First-principles data

rev-vdW-DF2 run on reaction HI* → H* + I* on Rh(111) precovered with 1.9 (EtCp) per nm², A = 1.57 nm² (remark: the saddle is mainly another motion than the bond's breaking) finished: I-H bond length in the transition state (breaking bond) = 1.69 Å, transition-state imaginary-mode wavenumber with immobile slab atoms, sign dropped = 373 cm^-1, net charge on the adsorbate at the saddle point (Bader partitioning) = 0.10 e, zero-point energy correction to the forward activation energy = -0.02 eV